crystal, symmetry, system, functional, result
In3PAsSb, Cm, (001)-plane biaxial strain: -3.6%, DFT-PBEsol, strain energy 21.17 meV per atom; direction-averaged in-plane stress σip (positive for tension) -3.232 GPa
Fe2Co2PdNi3, Pmm2, +3% [100]/[010] shear strain, PET-OMat-S (machine-learned potential), strain energy 4.048 meV per atom; τ_shear 3.740 GPa
iron tetraboride, Pnnm, (100)-plane biaxial strain: -2.4%, PET-MAD-S 1.6 (machine-learned potential), strain energy 16.00 meV per atom; direction-averaged in-plane stress σip (positive for tension) -15.65 GPa
CuTlSe2, I-42d, (110)-plane biaxial strain: -1.5%, DFT (LDA), strain energy 3.565 meV per atom; direction-averaged in-plane stress σip (positive for tension) -1.509 GPa
YScGaN3, P3m1, +1% axial strain in the [11-20] direction, PET-MAD-S 1.6 (machine-learned potential), "strain energy 0.707 meV per atom; σ (uniaxial, tension positive) 1.774 GPa"
Hf3Ni2Si3, Cmcm, +1.5% biaxial strain in the (001) plane, PET-OMat-S (machine-learned potential), strain energy 6.500 meV per atom; direction-averaged in-plane stress σip (positive for tension) 4.441 GPa
CsCl-type caesium bromide, -, (110)-plane biaxial strain: -1.2%, PET-OMAD-S (machine-learned potential), strain energy 1.096 meV per atom; direction-averaged in-plane stress σip (positive for tension) -0.396 GPa
GaAl4P5, I-4m2, (001)-plane biaxial strain: -0.5%, DFT-PBE, strain energy 0.446 meV per atom; direction-averaged in-plane stress σip (positive for tension) -0.653 GPa